Calculated properties

Formula  Space group  System  Method  Remark  Result
BaZn2Si2O7  Cmcm  (001) surface, ending in half a plane of Zn over 2 O, from the bulk band edges  r2SCAN meta-GGA  -  ionization energy 6.4 eV
YxSc1−xB2 (x = 0.25)  P6/mmm  random-alloy phase  r2SCAN meta-GGA  -  mixing enthalpy 27.6 meV atom⁻¹; regular-solution coefficient of the mixing energy 0.441 eV per shared site; ρ 4.05 g/cm3; relative volume deviation from Vegard's law 0.5 %
C15 Pt2Sr(111) surface  -  top layer a half-occupied layer of Pt, then Sr  r2SCAN meta-GGA  -  scalar surface stress ½ Tr f (positive if tensile) 2.6 N/m
Rh2Sc3Y2(001) surface  C2/m  top layer Sc, then Rh  r2SCAN meta-GGA  -  scalar surface stress ½ Tr f (positive if tensile) 0.5 N/m
Cu2ZnSn0.875Ge0.125S4  Pmn21  random-alloy phase  HSE06 hybrid DFT  -  computed energy band gap 1.3 eV
full-Heusler SnNi2Sc(110) surface  -  top layer SnNi2Sc, then SnNi2Sc  r2SCAN meta-GGA  -  surface energy σ 1.4 J m-2
GaCr(11-20) surface  R-3m  top layer 2 Ga, then 2 Cr  r2SCAN meta-GGA  -  displacement of surface gallium atoms away from the middle of the slab 0.08 Å
ordered In1.5Al0.5O3  R-3  O-site F, Wyckoff site 18f, x = 0.02, y = 0.2, z = 0.4, optimal growth conditions for forming this defect  r2SCAN with HSE06 band edges  further charges may be stable  E_form (E_F at midgap) -1.11 eV
V3Ag2TeS6  Pm  -  r2SCAN meta-GGA  -  shortest V–S bond length 2.33 Å; shortest Ag–S bond length 2.55 Å; shortest Te–S bond length 2.64 Å
BaAgBi1−xPx (x = 0.767)  P63/mmc  random-alloy phase  HSE06 hybrid DFT  -  computed E_g^dir 0.84 eV
Ca2HfZrO6  P21/c  V on Hf's site  r2SCAN with HSE06 band edges  -  number of unpaired electrons in the +1 charge state 0.00; number of unpaired electrons in the 0 charge state 1; number of unpaired electrons in the -1 charge state 2; number of unpaired electrons in the -2 charge state 3
hexagonal chromium disilicide(10-10) surface  -  top layer a half-occupied layer of Cr, then 2 Si, from the bulk band edges  HSE06 hybrid DFT  -  electron affinity 2.8 eV
4H-SiC  P63mc  B on Si's site next to vanadium (V, which isn't a vacancy) on Si's site  HSE06 hybrid DFT  shallow levels aren't counted  highest charge state in which the defect is stable 0 e; most negative stable charge state -2 e
merwinite (tricalcium magnesium disilicate)  -  (101) facet, top layer Ca, then Ca2O2  r2SCAN meta-GGA  -  displacement of surface calcium atoms away from the middle of the slab -0.11 Å
Sc2GeS4(100) surface  Pnma  top layer S, then Ge, from the bulk band edges  HSE06 hybrid DFT  -  ionization energy 5.6 eV
Sn2Mg2AsP3(11-1) surface  C2  top layer MgSnAsP, then MgSnP2, from the bulk band edges  r2SCAN+rVV10  -  electron affinity 3.9 eV